Simulation summary

## AlCoRu (space group Cmcm), +1.6% (001) biaxial strain
PET-OMat-S (machine-learned potential) results
V/N: 13 Å³ per atom